With DFT (r2SCAN), we obtain for Rb3Pd2Au5 (Cmmm) a net magnetic moment of 0.00 μB per atom.

With r2SCAN+U+rVV10, we obtain for Tl2NbVBr6 (P21/m, no. 11) a net magnetic moment of 0.00 μB per atom.

Calculations on MnFeBr4 (P21212, no. 18) (element: Fe) with r2SCAN+U+V yield a mean U by linear response in r2SCAN of 5.02 eV and a mean V to the ligands by linear response in r2SCAN of -0.03 eV.

With DFT (r2SCAN), we obtain for UTa4N4 (I4/m, no. 87) a largest atomic moment of 1.69 μB, a magnetisation of 0.00 T and a size of the spin polarisation at Fermi level of 0.0 %.

With DFT (r2SCAN), we obtain for Be3Ti7N9 (R3m, no. 160) a volume of 8.8 Å³ per atom.

Calculations on RbKCrO4 (P3m1, no. 156) with DFT (r2SCAN) yield a net magnetic moment of 0.00 μB per atom.

Calculations on Li7Np2N6 (Cmmm, no. 65) with DFT (r2SCAN) yield a density of 4.99 g/cm³, an energy above competing phases of -6 meV/atom, a cohesive energy of 4.18 eV/atom and a states at Fermi level of 0.06 per eV per atom.

Calculations on CrCoSb2 (P-3m1, no. 164) with DFT (r2SCAN) yield a formation energy of -0.10 eV per atom.

With r2SCAN+rVV10, we obtain for Na5Te3 (I4/m) a density of 3.08 g/cm³, an energy above competing phases of 68 meV/atom and a cohesive energy of 2.62 eV/atom.

With hybrid DFT (HSE06), we obtain for AgBiTe2 (R-3m, no. 166) a calculated band gap of 0.27 eV. In experiments on AgBiTe2 (rocksalt (B1), Fm-3m), the band gap is 0.3 eV.

With hybrid DFT (HSE06), we obtain for RaSnSe2S (Pnma, no. 62) a calculated band gap of 1.25 eV.

Calculations on Ti2O (P-31m, no. 162) with DFT (r2SCAN) yield a net magnetic moment of 0.00 μB per atom.

Calculations on Ca3PtSi5 (P-62m, no. 189) with DFT (r2SCAN) yield a density of 4.07 g/cm³, a cohesive energy of 4.63 eV/atom and a states at Fermi level of 0.27 per eV per atom.

With DFT (r2SCAN), we obtain for LiFePdF6 (R3, no. 146) (remark: the magnetic order is undecided) a largest atomic moment of 3.94 μB and a magnetisation of 0.32 T.

With diffusion Monte Carlo on cohesion (with LDA's fixed nodes, against r2SCAN+rVV10), we obtain for NaLaS2 (I41/amd) a correction by diffusion Monte Carlo to the cohesive energy of -0.03 eV per atom.

Calculations on Ca2Tb3GaSi2 (Cmcm, no. 63) with DFT (r2SCAN) (remark: 4f moments left out; the magnetic order is undecided) yield a largest atomic moment of 0.06 μB, a magnetisation of 0.00 T, a size of the spin polarisation at Fermi level of 21 % and a lead of parallel spins over the best other order of 1 meV per magnetic atom.